Computed values

HgSiS [Pmn21, no. 31]; SCAN+rVV10; ΔHf -0.07 eV/atom
TaNi5 [P-62m, no. 189], [0001] axis strained by -4.5%, remaining dimensions unchanged; r2SCAN+SOC; electronic density of states near the Fermi level (within about 0.2 eV) 0.686 states/eV per atom; strain energy per atom 32.45 meV/atom; uniaxial stress (tension positive) -21.22 GPa
HfZrGe2O8 [Cm, no. 8], at 10 gigapascals; SevenNet-l3i5 (machine-learned potential); volume 12.0 Å³/atom
Na2CuRhCl6 [R3, no. 146]; hybrid DFT (HSE06); calculated Eg^dir 2.927 eV